## glassy Si0.11As0.06Se0.83
r2SCAN+rVV10 results
remark: a learned potential made the glass
ε_∞: 6.17
zero-frequency dielectric constant: 7.75

## amorphous Zr54Ta27Ti19 oxide
r2SCAN+rVV10 results
remark: a learned potential made the glass
density: 5.95 g/cc